| Crystal | System | Method | Remark | Result |
|---|---|---|---|---|
| Si(100)-(2×1) with the dangling bond of each dimer atom saturated by H | band of the bend of CH bonded to two C and Hf (mixed with the rock of CH3 bonded to N; the 2nd highest in wavenumber of 6 such; one mode per cell) at the reacting site after the step Si-H* + HfCp(NMe2)3 → Si-Hf(C5H5)(NMe2)2* + HNMe2, A_cell = 1.2 nm² | GGA-PBEsol | the product may have lower forms | band position (harmonic approximation) 1223 cm^-1 |
| aminated monoclinic HfO2(001), with 3.8 bridging NH2 and 3.8 bridging OH per nm² | band of the bend of OH bonded to two Hf (the higher in wavenumber of 2 such; 4 modes per cell), A_cell = 1.1 nm² | rev-vdW-DF2 | such values missed their lab check in r2SCAN+rVV10 | mean harmonic wavenumber weighted by IR intensity 1200 cm^-1 |